DFT results

cubic potassium bromide (110) contacted by fcc aluminum(110), coincidence cell 3 was studied in r2SCAN+rVV10 with HSE06 band edges (remark: this method failed a lab check: a barrier's change between two metals on one substrate), where its electron barrier equals 1.94 eV and its hole barrier equals 3.58 eV.
Experiment gives Cu on GaAs a Schottky barrier for electrons of 0.8 eV (n-type, typical value) and a Schottky barrier for holes of 0.45 eV (p-type, I-V). gallium arsenide (100) covered by copper was studied in r2SCAN with HSE06 band edges (remark: this method failed a lab check: a barrier's change between two contacts on one III–V crystal; this method failed a lab check: a barrier's change between two nitrides or other such compounds on Si or Ge), where its electron barrier equals 0.703 eV and its hole barrier equals 0.522 eV.
Within r2SCAN+rVV10, hexagonal ruthenium(10-11) on cubic strontium oxide (100) is found to have a shortest distance across of 2.07 Å and an interface dipole of 2.76 eV.
Within r²SCAN, germanium(110) covered by lead is found to have an interface energy of 0.650 J/m².
Within r2SCAN+rVV10 with HSE06 band edges, P6322 BaAl2O4(0001) on Fm-3m KCl(100) is found to have a valence offset (film less substrate) of 0.759 eV and a conduction offset (film less substrate) of -0.200 eV.
B2 TiTc(100) on tetragonal zirconium trialuminide (001) was studied in r2SCAN+rVV10, where its work of separation equals 4.66 J/m², its shortest distance across equals 2.38 Å and its contact potential equals -0.159 eV.
Within r2SCAN+rVV10, the 2D heterostructure molybdenum disulfide/Sb2Te2Se is found to have a binding energy of 16.0 meV/Å², a spacing of 3.51 Å and an interface dipole of 0.108 eV.
As7 In8 Sb1 (space group F-43m, cubic) was studied in r2SCAN+rVV10, where its net magnetic moment equals 0.0 μB/atom.
Within r2SCAN+rVV10 with HSE06 band edges, P213 ZrOS(100) on I4/mmm Sr3Ti2O7(001) is found to have a valence offset (film less substrate) of 1.76 eV and a conduction offset (film less substrate) of 1.79 eV.
the GaAs0.3125Sb0.6875/AlAs0.625Sb0.375 heterojunction, coherently strained to (001)-oriented InP was studied in HSE06 + spin-orbit coupling, where its electron barrier from the first layer into the second equals 0.169 eV, its hole barrier from the first layer into the second equals 0.702 eV, its theoretical first layer's gap equals 0.652 eV and its theoretical second layer's gap equals 1.52 eV.
Within r2SCAN+rVV10, tetragonal Ta5Ge3(110) on fcc gold(111) is found to have a work of separation of 3.35 J/m², a shortest distance across of 2.72 Å and a contact potential of -1.15 eV.
Within r2SCAN+rVV10, trigonal nickel ditelluride (0001) on monoclinic niobium pentoxide (100) (remark: this method failed a lab check: work of separation) is found to have a work of separation of 0.345 J/m².
Within HSE06 with r2SCAN's spin-orbit shift, the 2D heterostructure yttrium oxybromide/hafnium trisulfide is found to have a theoretical lower sheet's gap of 1.94 eV and a theoretical upper sheet's gap of 5.89 eV.
zinc-blende aluminum antimonide (110) contacted by rhombohedral molybdenum diboride (01-12) was studied in r2SCAN+rVV10 with HSE06 band edges (remark: this method failed a lab check: a barrier's change between two metals on one substrate), where its electron barrier equals 1.39 eV and its hole barrier equals 0.167 eV.
Co4 Rh4 Si1 (space group I4/mmm, tetragonal) was studied in r²SCAN, where its largest atomic moment equals 2.19 μB, its magnetisation equals 1.12 T, its size of the spin polarisation at Fermi level equals 59 % and its lead of parallel spins over the best other order equals 69 meV per magnetic atom.
cubic HfW2(110) on vacancy-ordered double perovskite cesium zirconium chloride (110) was studied in r2SCAN+rVV10, where its shortest distance across equals 2.48 Å and its interface dipole equals 0.789 eV.
Within r²SCAN, Tm2NbCo2 (space group Immm) is found to have a formation energy of -0.1 eV/atom.
silicon(100) covered by vanadium digermanide was studied in r2SCAN with HSE06 band edges, where its electron barrier equals 0.505 eV and its hole barrier equals 0.614 eV.
Within r²SCAN, N3 Sr1 W1 (space group P1, triclinic) is found to have an energy given off on taking up solid Cu of 0.00 eV per Cu atom and a mass that the first step takes up as Cu of 0.0 %.
Al4 Fe7 Ga1 (space group Cm, monoclinic) was studied in r²SCAN, where its bulk modulus equals 129 GPa.
Within r2SCAN+rVV10, olivine-type calcium orthogermanate (101) on tetragonal HgCdTe2(001) [zincblende (100)] is found to have a work of separation of 0.608 J/m², a shortest distance across of 2.22 Å and an interface dipole of -1.10 eV.
Im-3m Na(100) on Fm-3m PmPo(100) was studied in r2SCAN+rVV10, where its work of separation equals 0.408 J/m², its shortest distance across equals 3.07 Å and its contact potential equals -0.686 eV.
single-layer WSSe (S side down) in contact with gold(111) was studied in r2SCAN+rVV10, where its unrelaxed work of separation equals 0.609 J/m², its spacing equals 2.85 Å, its work function of the contact equals 5.25 eV and its change of vacuum level on adding the sheet equals -1.29 eV.
Within r2SCAN+rVV10, orthorhombic calcium zirconate (100) on rhombohedral bismuth ferrite (11-20) is found to have a shortest distance across of 2.00 Å.